First-principles data

the reaction SiH2(NH2)⁺(g) → SiH2(g) + NH2⁺(g) was studied in ωB97M-V//ωB97X-D3(BJ) (remark: not checked against measurements), where its E_diss at 0 K equals 7.88 eV.
InGaZnO4 (R3m) with Hf on 11.1% of the Ga sites (1.4×10²¹ cm⁻³) (crystal with Ga and Zn in separate layers, periodic array of neutral dopants, at the undoped r2SCAN lattice, no spin-orbit coupling) was studied in TASK on r2SCAN geometries (remark: not checked against measurements), where its EF relative to the CB edge (undoped host, equal number of excess electrons, jellium countercharge) equals 1.262 eV.
Within HISS, the H interstitial near the amorphous HfO2/monolayer MoS2 interface (site in a-HfO2 at 5.4 Å from interface no. 2, bound to 1 O in the +1 state and to 3 Hf in the -1 state) (remark: one site in one model; one charge is only metastable; the same calculation in HSE06 missed its lab check) is found to have a defect level (+1/-1) above the valence band edge of monolayer MoS2 of 3.29 eV.
Within r2SCAN with spin–orbit coupling, BaZnSi (P63/mmc) (r2SCAN structure) is found to have a resistivity–mean free path product for transport along a, constant-λ approximation of 44.8 ×10⁻¹⁶ Ω m², a (ρ₀λ)_c, constant mean free path of 114 ×10⁻¹⁶ Ω m² and a ρ×λ figure of merit (constant mean free path, from the isotropic average of the conductivity tensor) of 56.2 ×10⁻¹⁶ Ω m².
bulk GaAs (F-43m) in which 1.56% of the arsenic sites are occupied by tellurium (impurity density 3.4×10²⁰ cm⁻³) (periodic dopants in charge state q = 0, undoped lattice parameters from r2SCAN, w/o SOC) was studied in LAK on r2SCAN geometries (remark: not checked against measurements), where its position of the L conduction-band minimum relative to Ec before doping equals 0.271 eV and its doping-induced shift of the L valley relative to the conduction band edge equals -0.011 eV.
the aqueous equilibrium [Rh(OH)(H2O)5]²⁺ ⇌ [Rh(OH)2(H2O)4]⁺ + H⁺ was studied in DLPNO-CCSD(T)/CBS//B3LYP-D4 plus ωB97M-V/SMD solvation with no outer waters and a literature proton hydration energy (remark: the same calculation in ωB97M-V/SMD missed its lab check; the method's mean absolute error on like measurements is 4.4 log units), where its acid dissociation exponent at 25 °C equals 0.4.
amorphous TiSi was studied in r²SCAN (remark: not checked against measurements; a learned potential made the glass), where its density equals 4.21 g/cm³ and its rough bulk modulus equals 140 GPa.
Within HSE06, Ru on Si's site in a stack of amorphous SiO2 between Ru(0001) electrodes with 1.1 more O per nm² (interface 1, 2.1 Å from the electrode's outermost plane, site with 4 O neighbours, 10.5×10¹³ per cm²) (remark: one site in one model; includes another atom's leaving its site; a lower electronic state wasn't used; its own relaxation would lower it; includes a false magnetism of the electrode; far spins add noise; a hybrid's energy for a metal is a doubtful reference; not checked against measurements) is found to have a formation energy at the electrode's Fermi level (against hcp Ru and Si) of 5.15 eV.
Within HSE06 on r2SCAN geometries, an O atom (bonded to 1 In and 2 Zn; 3.38 Å from the defect) at an O vacancy holding one H (charge -1; as H on metal; the missing O was bonded to 2 In and 1 Zn; nearest metals In at 2.1 Å, In at 2.1 Å, Zn at 2.2 Å, Zn at 2.7 Å and Zn at 3.6 Å) in InGaZnO4 (amorphous, low density, 4.75 g/cm³) (remark: such values missed their lab check; a learned potential made the glass; metals trap two of the electrons, and in HSE06 such forms are almost never as stable as charge +1) is found to have a ¹⁷O C_Q of 5.69 MHz.
Within optB88-vdW//rev-vdW-DF2, HCO on Ir(111) with 1.9 preadsorbed MeCp ligands per nm² (A = 1.61 nm²) (remark: the same calculation in rev-vdW-DF2 missed its lab check on clean surfaces; the clean surface's cell may differ in width) is found to have a change in adsorption energy relative to the clean surface (positive = weaker binding) of 0.06 eV.
Within r2SCAN+rVV10, a β-Si3N4(10-10) slab, initially clean, following replacement of nitrogen by chlorine (1.5 N nm⁻², 3 Cl for each) (cell area 1.32 nm²) (remark: a rebuilt layer, which a real surface needn't reach; from a provisional projection) is found to have a ⟨ICOHP⟩ of intact Si–N back bonds, before modification, surface Si sites taking up 1 added Cl of -8.17 eV and a ⟨ICOHP⟩ of intact Si–N backbonds, after modification, surface Si with 1 added Cl of -8.36 eV.
the gas-phase ion-pair formation e⁻ + Hf(OiPr)3 → Hf(OiPr)2⁺ + OiPr⁻ + e⁻ was studied in r2SCAN-D4//ωB97X-D3(BJ) (remark: not checked against measurements), where its thermodynamic energy threshold E_thr at 0 K equals 9.13 eV.
The etch step (*O)SiF3 + PF3(g) → *OPF2 + SiF4(g) (PF3 breaking the last Si-O back bond; once the site has reacted with 2 HF) on amorphous SiO2 with 4.1 OH per nm² (at the Si that starts bonded to F at 1.56, F at 1.57, F at 1.57 and O at 1.60 Å, whose 1.60 Å bond breaks, 1.45 nm² cell) was studied in HSE06-D3(BJ)//r2SCAN+rVV10 (remark: one patch of a glass that a learned potential made; one site of one small amorphous model; the surface is metastable, as it has a lower form), where its theoretical Eg of the thin slab before reaction, surface states included equals 7.52 eV, its vacuum-aligned HOMO level of the starting slab equals -9.15 eV, its slab LUMO energy vs. vacuum before the reaction step equals -1.62 eV, its theoretical thin-slab energy gap at the reaction saddle point, taking surface states into account equals 5.57 eV, its theoretical Eg (thin slab with surface states, after the step, any gaseous product desorbed) equals 6.10 eV and its top of the slab's occupied states relative to vacuum at the end of the step, with any evolved gas removed equals -7.90 eV.
A C atom (in C10H9ClHf; bonded to H, 2 C and Hf; one of 7 alike) of reacted HfCp2Cl2 (split into C10H9ClHf (on W), H (on W) and Cl (on W)) on pristine W(110) (surface coverage 0.88 nm⁻²) was studied in r2SCAN ΔSCF on r2SCAN+rVV10 geometries (remark: not checked against measurements; other products may be lower), where its initial-state part of the C 1s shift (relative to C bonded to H, 2 C and Hf in gaseous HfCp2Cl2, after adding the adsorbate-free surface's work function) equals 1.35 eV.
an isolated pair of neutral Sb and Os atoms (lowest electronic state found, head-on collision, by centre-of-mass energy) was studied in scalar-relativistic r2SCAN (remark: not checked against measurements), where its turning-point distance for a collision energy of 1000 eV equals 0.752 angstrom and its turning-point distance for a collision energy of 3000 eV equals 0.554 angstrom.
Within r2SCAN + transition-state theory with a kT/h prefactor, GeO2/Ge(001) interface with a nearby oxygen vacancy (0.6 Å into the amorphous GeO2 from interface 1, total charge 0, reaction: Ge-Ge + H2O → Ge-OH + H-Ge) (remark: one path at one site in one model; an end point may not be fully relaxed; may include a change elsewhere in the stack; not checked against measurements) is found to have a zero-point-corrected log10 of the reverse reaction rate in s⁻¹ at 125 °C of -1.0 and a zero-point-corrected log10 of the reverse reaction rate in s⁻¹ at 400 °C of 4.9.